Simulation summary

LDA run on BaIn2Te4 [I422], (100) surface, 12.7 Å film finished: electron affinity = 4.42 eV
r²SCAN run on trigonal Tl2ZrF6(10-10) surface [P-3m1, #164], 10.5 Å thick layer finished: electron affinity = 1.85 eV
LAK run on trigonal CsInBiH(11-20) surface [P3m1, #156], 9.5 Å thick layer finished: electron affinity = 2.53 eV
HSE06 run on Ba2MgB2S6 [C2/m], (100) surface, 14.9 Å film finished: electron affinity = 2.27 eV
PBEsol run on monoclinic Cd3O2Cl2(010) surface [P21/c, #14], 10.1 Å thick layer finished: electron affinity = 4.83 eV
WC run on monoclinic BaAgBiSe3(010) surface [P21/m, #11], 4.3 Å thick layer finished: electron affinity = 2.87 eV
AM05 run on rhombohedral HgIn4As4Se(11-20) surface [R3m, #160], 6.5 Å thick layer finished: electron affinity = 4.23 eV
r²SCAN run on cubic NaCaP(110) surface [F-43m, #216], 19.0 Å thick layer finished: electron affinity = 2.19 eV
HSE06 run on GaAl4PSb4 [Imm2], (100) surface, 4.3 Å film finished: electron affinity = 3.54 eV
PBEsol run on orthorhombic LaCrS3(001) surface [Pnma, #62], 6.5 Å thick layer finished: electron affinity = 4.00 eV
LDA run on CdSe, (10-10) film, about 11 Å thick finished: electron affinity = 4.70 eV
HSE06 run on trigonal LiMnIrO6(11-20) surface [P312, #149], 10.0 Å thick layer finished: electron affinity = 6.42 eV
PBEsol run on rhombohedral Pb2TaRuO6(11-20) surface [R-3, #148], 5.6 Å thick layer finished: electron affinity = 3.97 eV
r²SCAN run on monoclinic ordered Sn0.5Ge0.5Se [P21/c, #14], two-dimensional crystal, 1-layer slab finished: electron affinity = 3.26 eV
r2SCAN+D3(BJ)-ATM run on post-perovskite calcium tin oxide(110) surface, 6.0 Å thick layer finished: electron affinity = 3.09 eV
r²SCAN run on KTlS [P21/m], (100) surface, 22.2 Å film finished: electron affinity = 1.57 eV